[GGA-PBE] PdCo (space group P-6m2): mean atomic volume = 13.4 A^3/atom
[GGA-PBE] Heusler MnCo2Sb (space group Fm-3m) (remark: doubtful): density of electronic states g(E) within roughly 0.2 eV on either side of the Fermi level = 0.320 states/eV per atom, electron spin polarization in an energy window around E_F = 42.36 %
[GGA-PBE] TlCr2 (space group I4/mmm): lowest zone-center optical phonon frequency (negative if imaginary) = 113.6 cm⁻¹
[GGA-PBE] Sn2ZnMgO6 (space group Cm): heat of formation = -1.76 eV per atom